{"formula": "Pt5HgP", "sg": "P4/mmm, no. 123", "case": "(001) surface plane", "xc": "the study of adsorption in the RPA (on RPBE's orbitals and structures)", "RPA site energy difference for adsorbed H (atop minus most favorable other site) [eV]": 0.04}
{"formula": "ScNiAl2", "sg": "Cmcm, no. 63", "case": "(010) surface plane", "xc": "the study of adsorption in the RPA (on RPBE's orbitals and structures)", "RPA site energy difference for adsorbed H (atop minus most favorable other site) [eV]": 0.30}